Simulation summary

When GeSSe (space group I2_12_12_1, No. 24) is calculated with PBEsol, the formation enthalpy is -0.28 eV/atom. We ran r²SCAN+SOC on Ru3AgCu2 (space group P4/mmm, No. 123) and found that its formation enthalpy is 0.49 eV/atom. When Bi2TaNbO8 (space group C2, No. 5) is calculated with PBEsol, the formation enthalpy is -2.22 eV/atom. We ran PBEsol on ScAl2 (space group P6/mmm) and found that its formation enthalpy is -0.48 eV/atom. Measurements on ScAl2 (Fd-3m) find a formation enthalpy of -141.6 kJ/mol (reaction calorimetry). When Ba2HfOS3 (space group Immm, No. 71) is calculated with PBEsol, the formation enthalpy is -2.37 eV/atom. We ran PBEsol on Sr2AlSbO6 (space group I4/m, No. 87) and found that its formation enthalpy is -2.61 eV/atom. We ran optB88-vdW on ZrTi2SSe5 (space group Cm, No. 8) and found that its formation enthalpy is -1.31 eV/atom. When Sc4RhIn (space group P4/mmm, No. 123) is calculated with r²SCAN+D3(BJ), the formation enthalpy is -0.56 eV/atom. We ran LDA on AgAsSe2 (space group R3m, No. 160) and found that its formation enthalpy is -0.04 eV/atom. Experimentally, AgAsSe2 (phase not stated) has a formation enthalpy of -54.4 kJ/mol, or -0.141 eV/atom (298 K, EMF). When KBaSb (space group P6_3/mmc, No. 194) is calculated with PET-OMat-S (machine-learned potential), the formation enthalpy is -0.66 eV/atom. When Rb4AuBr3 (space group Cmmm) is calculated with r2SCAN, the formation enthalpy is -1.63 eV/atom. We ran r2SCAN on Na4SiCN4 (space group C2/m, No. 12) and found that its formation enthalpy is -0.39 eV/atom.